DFT results

We ran r²SCAN+U on BiCoSeO6 (P-31c) (at 300 K) and found that its lattice thermal conductivity (k_L) is 7.7 W/(m K), its isotopically pure lattice thermal conductivity is 7.8 W/(m K), its lattice thermal conductivity κ_L for 100 nm grains is 5.9 W/(m K), its lattice thermal diffusivity is 3.0 mm²/s, its ρc_v is 2.58 MJ/(m³ K) and its mode-heat-capacity-weighted average anharmonic linewidth as a percentage of frequency is 0.95. When Ag2MgSiTe4 (I-42m) (at 300 K) is calculated with r²SCAN+rVV10, the a-axis lattice thermal conductivity is 1.1 W/(m K), the κ_L along b is 1.1 W/(m K) and the lattice thermal conductivity along the c axis is 0.72 W/(m K). When CdGa4Sb4S (R3m) (at 600 K) is calculated with r²SCAN+rVV10, the lattice thermal conductivity (k_L) is 5.4 W/(m K), the isotopically pure lattice thermal conductivity is 5.4 W/(m K), the lattice thermal conductivity κ_L for 100 nm grains is 3.0 W/(m K), the lattice thermal diffusivity is 3.6 mm²/s, the ρc_v is 1.47 MJ/(m³ K) and the mode-heat-capacity-weighted average anharmonic linewidth as a percentage of frequency is 2.1. We ran r²SCAN+U on BaMnAsO6 (P312) (at 300 K) (remark: metallic, and in good metals electrons carry most of the heat; the lattice part leaves out scattering by electrons, so may be too high) and found that its lattice thermal conductivity (k_L) is 4.4 W/(m K), its isotopically pure lattice thermal conductivity is 4.4 W/(m K), its lattice thermal conductivity κ_L for 100 nm grains is 3.4 W/(m K), its lattice thermal diffusivity is 1.9 mm²/s, its ρc_v is 2.28 MJ/(m³ K) and its mode-heat-capacity-weighted average anharmonic linewidth as a percentage of frequency is 2.3. We ran DFT (r2SCAN) on YNb3S6 (P63/mcm) (at 600 K) and found that its lattice thermal conductivity (k_L) is 5.6 W/(m K), its isotopically pure lattice thermal conductivity is 5.6 W/(m K), its lattice thermal conductivity κ_L for 100 nm grains is 3.8 W/(m K), its lattice thermal diffusivity is 2.8 mm²/s, its ρc_v is 1.98 MJ/(m³ K) and its mode-heat-capacity-weighted average anharmonic linewidth as a percentage of frequency is 1.0. We ran DFT (r2SCAN) on ilmenite-type LiAsO3 (at 300 K) and found that its a-axis lattice thermal conductivity is 28 W/(m K), its κ_L along b is 28 W/(m K) and its lattice thermal conductivity along the c axis is 7.3 W/(m K). We ran r²SCAN+U on NdMnO3 (Pnma) (at 300 K) and found that its lattice thermal conductivity (k_L) is 6.6 W/(m K), its isotopically pure lattice thermal conductivity is 6.6 W/(m K), its lattice thermal conductivity κ_L for 100 nm grains is 4.4 W/(m K), its lattice thermal diffusivity is 2.4 mm²/s, its ρc_v is 2.76 MJ/(m³ K) and its mode-heat-capacity-weighted average anharmonic linewidth as a percentage of frequency is 1.9. We ran DFT (r2SCAN) on double perovskite Nd2MgTiO6 (at 300 K) and found that its lattice thermal conductivity (k_L) is 5.6 W/(m K), its isotopically pure lattice thermal conductivity is 5.7 W/(m K), its lattice thermal conductivity κ_L for 100 nm grains is 3.3 W/(m K), its lattice thermal diffusivity is 2.1 mm²/s, its ρc_v is 2.71 MJ/(m³ K) and its mode-heat-capacity-weighted average anharmonic linewidth as a percentage of frequency is 2.6. We ran DFT (r2SCAN) on Pd3(AsO4)2 (P-1) (at 600 K) and found that its lattice thermal conductivity (k_L) is 4.5 W/(m K), its isotopically pure lattice thermal conductivity is 4.5 W/(m K), its lattice thermal conductivity κ_L for 100 nm grains is 3.3 W/(m K), its lattice thermal diffusivity is 1.7 mm²/s, its ρc_v is 2.65 MJ/(m³ K) and its mode-heat-capacity-weighted average anharmonic linewidth as a percentage of frequency is 4.0. When SrAlRuO6 (P312) (at 600 K) is calculated with DFT (r2SCAN), the a-axis lattice thermal conductivity is 2.1 W/(m K), the κ_L along b is 2.1 W/(m K) and the lattice thermal conductivity along the c axis is 1.3 W/(m K). When Sr2MnZrS5 (Cmc21) (at 600 K) is calculated with DFT (r2SCAN), the lattice thermal conductivity (k_L) is 0.82 W/(m K), the isotopically pure lattice thermal conductivity is 0.82 W/(m K), the lattice thermal conductivity κ_L for 100 nm grains is 0.74 W/(m K), the lattice thermal diffusivity is 0.47 mm²/s, the ρc_v is 1.74 MJ/(m³ K) and the mode-heat-capacity-weighted average anharmonic linewidth as a percentage of frequency is 7.5. When La2NiSnO6 (P21/c) (at 300 K) is calculated with r²SCAN+U, the a-axis lattice thermal conductivity is 4.9 W/(m K), the κ_L along b is 3.9 W/(m K) and the lattice thermal conductivity along the c axis is 4.7 W/(m K).